First-principles data

* fluorinated α-Al2O3(0001) with 15.3×10¹⁴ F/cm², reaction Al* + 3 F* + 2 SiH4(g) → Al vacancy + AlH2F(g) + 2 SiH3F(g) at a top Al atom (originally bonded to 3 O and 3 F), 1.37 nm² supercell: ωB97M-V//r2SCAN+rVV10 (remark: r2SCAN+rVV10 missed its lab check on which materials etch) overall reaction energy per atom removed 5.72 eV
* bulk crystalline AlF3 (R-3c), etch reaction AlF3(s) + CO(g) → AlF3(CO)(g): ωB97M-V//r2SCAN+rVV10 (remark: only r2SCAN+rVV10 has a lab check's verdict) overall reaction energy per atom removed 2.63 eV